Computed values

According to DFT-r2SCAN, a dangling bond on an O bonded to a single Ge, near the interface of GeO$_2$ on Ge(110) (within non-crystalline GeO$_2$, 1.6 Å from interface no. 1) (remark: one site in one model; shallow levels aren't counted; the defect moves or rebonds away from this site; its rebonding leaves an atom further out short of a bond) has a stable charge state throughout the Ge band gap of 0.00 e.